Within DFT-PBEsol, Al$_{2}$BP$_{2}$As (P3m1, No. 156) (+0.5% biaxial strain in the (0001) plane) is found to have an energy difference ΔE with respect to the unstrained lattice of 0.536 meV per atom and a ⟨σ$_{∥}$⟩ (tension positive) of 0.963 GPa.